DFT results

1. hydroxylated α-Al<sub>2</sub>O<sub>3</sub>(0001) with a bridging OH density of 15.3 nm⁻², band of the bend of OH bonded to two Al (mixed with the Al-O stretch of OH bonded to two Al; the 5th highest in wavenumber of 5 such; 2 modes per cell) at the reacting site after the step O-H* + MoCl5 → O-MoCl4* + HCl, 1.4 nm² surface cell: rev-vdW-DF2 (remark: such values missed their lab check in r2SCAN+rVV10; the product may have lower forms; less sure, as it couples to atoms that were held) harmonic wavenumber (intensity-weighted mean) 708 cm-1
2. (-111) facet of monoclinic HfO<sub>2</sub> hydroxylated to 2.3 terminal and 2.3 bridging OH sites per nm², band of the O-H stretch of hydrogen-bonded OH bonded to two Hf (the higher in wavenumber of 2 such; one mode per cell) at the reacting site after the step O-H* + WF6 → O-WF5* + HF, 1.3 nm² surface cell: r2SCAN+rVV10 (remark: such values missed their lab check in r2SCAN+rVV10; the product may have lower forms) harmonic wavenumber 3569 cm-1, harmonic wavenumber with D in place of H 2600 cm-1
3. gaseous NbCl2, name: niobium dichloride: ωB97X-D3(BJ) harmonic wavenumber (mode 1 of 3 in ascending order) 40 cm-1, harmonic wavenumber (mode 2 of 3 in ascending order) 368 cm-1, harmonic wavenumber (mode 3 of 3 in ascending order) 430 cm-1
4. monoclinic ZrO<sub>2</sub> (P2<sub>1</sub>/c), hafnium incorporated on the zirconium sublattice next to an interstitial hydrogen atom, charge -1, C1 symmetry, local vibrational mode: the highest of 3: RPBE at r2SCAN's lattice harmonic wavenumber 1427 cm-1
5. diamond cubic Si (Fd-3m), Sn on Si's site next to interstitial N, charge 0, Cs symmetry, local vibrational mode: the highest of 3: PBEsol at r2SCAN's lattice harmonic wavenumber (64-site cell, one k-point) 915 cm-1
6. cuprite (Cu<sub>2</sub>O), sodium incorporated on the copper sublattice next to an interstitial hydrogen atom, charge 0, C1 but nearly Cs symmetry, local vibrational mode: the 3rd highest of 3: PBEsol at r2SCAN's lattice harmonic wavenumber 768 cm-1
7. GaN(10-10) passivated with one OH group on every outermost Ga and one H atom on every outermost N, band of the bend of OH bonded to Ga (6 modes per cell), 1.0 nm² surface cell: r2SCAN+rVV10 harmonic wavenumber (intensity-weighted mean) 946 cm-1, harmonic wavenumber with D in place of H 707 cm-1
8. amorphous SiO2 with 4.1 OH per nm², band of the antisymmetric Si-O stretch of O bonded to two Si (the higher in wavenumber of 2 such; one mode per cell) at the reacting site after the step O-H* + O-SiCl3* → (O)2SiCl2* + HCl (earlier: SiCl4 binds at O-H and loses Cl as HCl), 1.5 nm² cell: rev-vdW-DF2 (remark: such values missed their lab check in r2SCAN+rVV10; one small patch, and a learned potential made the glass; the product may have lower forms) harmonic wavenumber 1011 cm-1